{"compound": "breaking of the Si-O bond by H2O attack on Si(CH₃)(OH)₂-OSiH₃ (a molecular model of low-k organosilicate) in aqueous media", "system": "4 further explicit waters, in pure water, associative path", "method": "ωB97M-V/SMD//B3LYP-D4", "remark": "this method missed its lab check; the change with temperature is unreliable", "Gibbs energy barrier at 80 °C (largest rise from the reactants or any minimum reached first) [kJ/mol]": 112.8, "log10 of the Eyring rate per bond in s⁻¹ (80 °C, in pure water)": -3.8, "Gibbs energy barrier at 160 °C (largest rise from the reactants or any minimum reached first) [kJ/mol]": 130.1, "log10 of the Eyring rate per bond in s⁻¹ (160 °C, in pure water)": -2.7}
{"compound": "the intermediate in the aqueous cleavage of the Sn-O bond of SnF3-OSn(OH)3 (a cluster model of SnO2) by HF with H3O⁺", "system": "3 further explicit waters, etchant at 1 mol/L, its parts already together, a path on which the metal first binds the new group; at this point: with the bond whole and a new group other than water on the metal", "method": "B3LYP-D4/C-PCM", "Sn-O distance (bond to the leaving group) [Å]": 2.099}
{"compound": "step HCOOH* → CHOH* + O* on DMPD-precovered Ru(0001) (1.3 DMPD/nm²)", "system": "1.59 nm² cell, dmpd: 2,4-dimethylpentadienyl", "method": "harmonic transition-state theory on optB88-vdW//rev-vdW-DF2", "remark": "the same calculation in rev-vdW-DF2 missed its lab check on clean surfaces' barriers; any barrier to entering the layer is left out", "log10 of the reaction probability per collision from the gas (300 °C, if the layer doesn't block it)": -2.6}
{"compound": "hydroxylated α-Al₂O₃(0001) slab carrying 15.3 bridging OH groups per square nanometre", "system": "reaction O-H* + O-Ti(OH)3* → (O)2Ti(OH)2* + H2O (condensation; following O-H* + TiCl4 → O-TiCl3* + HCl and then O-TiCl3* + H2O → O-TiCl2(OH)* + HCl and then O-TiCl2(OH)* + H2O → O-TiCl(OH)2* + HCl and then O-TiCl(OH)2* + H2O → O-Ti(OH)3* + HCl; the grafted Ti is bonded to one O and two OH of the surface), 1.37 nm² cell", "method": "RPBE//r2SCAN+rVV10", "remark": "not checked against measurements", "activation barrier [eV]": 0.61, "reverse barrier (from the adsorbed products) [eV]": 0.44, "overall barrier (largest rise from any state to a later one, desorption included) [eV]": 0.61}
{"compound": "zinc telluride", "space_group": "F4̄3m", "system": "H_Te center, charge +1, H relaxed off the site, like an interstitial beside a vacancy, no free-carrier scattering, 1e20 defects/cm³", "method": "HSE06 (partly with r2SCAN force constants) + T-matrix and Boltzmann transport", "remark": "the same calculation in r2SCAN missed its lab check on dopants that give free carriers; the defect's scattering is probably a little low", "mean phonon-defect scattering rate from the force-constant change alone (0.5 THz) [ns⁻¹]": 0.74, "mean phonon-defect scattering rate from the force-constant change alone (1 THz) [ns⁻¹]": 57, "mean phonon-defect scattering rate from the force-constant change alone (1.5 THz) [ns⁻¹]": 79, "mean phonon-defect scattering rate from the force-constant change alone (2 THz) [ns⁻¹]": 81}
{"compound": "bare GaAs(110)", "system": "surface As atom (bonded to 2 Ga, and to O of the adsorbate; 1.2 Å above the adsorbate-free surface's top heavy atom) beside intact adsorbed O2, coverage 0.74 per nm²", "method": "r2SCAN on r2SCAN+rVV10 geometries", "remark": "a bond of the surface opens", "Bader charge of As (ground state) [e]": 0.19, "Bader charge of As (with the core hole, counting its charge) [e]": 0.17}
{"compound": "gas-phase formation of MoH(CH₂CHCH₂)₃ and AlH₂(CH₂CHCH₂) from Mo(CH₂CHCH₂)₄ and AlH₃ via ligand exchange", "method": "ωB97X-D3(BJ)", "reaction entropy at 298 K and 1 bar [J/(mol K)]": 79.7, "zero-point contribution to the reaction enthalpy [kJ/mol]": -6.8}
{"compound": "a-In–Ga–Zn–O with cation ratio In:Ga:Zn = 2:1:3", "system": "O atom (bonded to 1 In, 1 Ga and 2 Zn; 2.71 Å from the defect) at an O vacancy holding two H (charge +2; as one H on metal and a hydroxyl; the missing O was bonded to 3 In and 1 Zn; nearest metals In at 2.0 Å, Zn at 2.3 Å, In at 2.4 Å, In at 2.8 Å and Zn at 2.8 Å)", "method": "HSE06 on r2SCAN geometries", "remark": "such values missed their lab check; a learned potential made the glass", "quadrupole coupling C_Q of ¹⁷O [MHz]": 2.38}
{"compound": "single Sc atom on freestanding 1H-MoSe₂ monolayer with two adjacent Se column vacancies (four Se atoms missing)", "method": "r2SCAN+rVV10", "remark": "not checked against measurements; assumes that the spin changes freely; leaving the opening costs more", "barrier to pass through the sheet from its deepest site [eV]": 1.34}
{"compound": "(001)-oriented polar orthorhombic ZrO₂ (space group Pca2_1) between short-circuited titanium-terminated TiN(111) electrodes", "system": "8 cation planes thick, rock-salt TiN strained to fit the film, abrupt single-domain model, polarization counted from cubic fluorite, with 1/2 O added and 1/2 H added for each outermost cation at its top interface, polarized toward the top interface", "method": "PBEsol on r2SCAN+rVV10 geometries", "remark": "the same calculation in HSE06 missed its lab check", "electron barrier (interface that the polarization points away from) [eV]": 0.72, "electron barrier (interface that the polarization points toward) [eV]": 0.59, "hole barrier (interface that the polarization points away from) [eV]": 3.16, "hole barrier (interface that the polarization points toward) [eV]": 3.29}
{"compound": "Si_2O≡Si dangling bond near the Si(001)/HfSiO₄ interface", "system": "0.7 Å into the Si from interface 1, the upper (001) face of Si against HfSiO4, total charge 0, reaction: Si• + H2O → Si-OH + H", "method": "HISS", "remark": "one path at one site in one model; the start was held apart, and is no minimum; the released atom ends up bonded, not free; more than one step, with one saddle converged; the path dips below its start; not checked against measurements", "forward barrier [eV]": 0.28}
{"compound": "SnCl₄·CH₃CH(CH₃)OH adduct preceding gas-phase protolysis to Sn(CH₃CH(CH₃)O)Cl₃ and HCl", "system": "singlet", "method": "PW6B95-D3(BJ)//ωB97X-D3(BJ)", "remark": "not checked against measurements", "enthalpy at 298 K relative to the separated reactants [kJ/mol]": -41.8}